{"compound": "clean RuAl(110)", "system": "Cl atom (bonded to Al and 2 Ru of the surface; one of 2 alike) of reacted WCl5 (split into Cl3W (on Al and Ru) and 2 × Cl (on Al and Ru)), θ = 1.00 nm⁻²", "method": "r²SCAN+rVV10", "remark": "other products may be lower", "Cl–Al(surf) bond length [Å]": 2.39, "d_min(Cl_ads–Ru_surf) [Å]": 2.47, "longest adsorbate–surface Cl–Ru bond [Å]": 2.50, "vertical distance above the highest heavy atom of the adsorbate-free surface [Å]": 1.9}
{"compound": "clean AlN(10-10)", "system": "Cl atom (bonded to Al) of intact adsorbed AlCl3, θ = 1.08 nm⁻²", "method": "r²SCAN+rVV10", "remark": "at best metastable, as a reacted form is lower", "bond distance R(Cl–Al) [Å]": 2.21, "vertical distance above the highest heavy atom of the adsorbate-free surface [Å]": 2.4}
{"compound": "amorphous SiO2 with a surface OH density of 4.1 nm⁻²", "system": "Cl atom (in AlCl; bonded to Al) of the adsorbed product of the step O-H* + O-AlMeCl* → (O)2AlCl* + CH4 (earlier: AlMe2Cl monomer binds at O-H and loses Me as CH4), θ = 0.69 nm⁻²", "method": "r²SCAN+rVV10", "remark": "one small patch, and a learned potential made the glass; the surface is metastable, as it has a lower form; the product may have lower forms", "bond distance R(Cl–Al) [Å]": 2.11, "vertical distance above the highest heavy atom of the adsorbate-free surface [Å]": 1.8}
{"compound": "bare α-Al2O3(0001)", "system": "Cl atom (bonded to Al of the surface) of reacted SiMeCl3 (split into CH3Cl2Si (on Al and O) and Cl (on Al)), coverage 0.73 per nm²", "method": "r²SCAN+rVV10", "remark": "other products may be lower", "Cl–Al(surf) bond length [Å]": 2.14, "vertical distance above the highest heavy atom of the adsorbate-free surface [Å]": 2.6}